{"compound": "CCCCHO_ads on ruthenium (10-11)", "method": "rev-vdW-DF2", "remark": "this method missed its lab check", "E_form (ref. CH₄(g), H₂O(g), H₂(g)) [eV]": 4.35}
{"compound": "BH2 adsorbed on Mo(110) precovered with 7.1 F per nm²", "system": "1.12 nm² cell", "method": "optB88-vdW//rev-vdW-DF2", "remark": "the same calculation in rev-vdW-DF2 missed its lab check on clean surfaces; the layer rearranges into a higher form than its reference, and a lower one may exist", "E_form using BH₃ gas and H₂ gas as references [eV]": -1.77, "ΔE_ads relative to the clean surface (positive = weaker adsorption) [eV]": 0.54}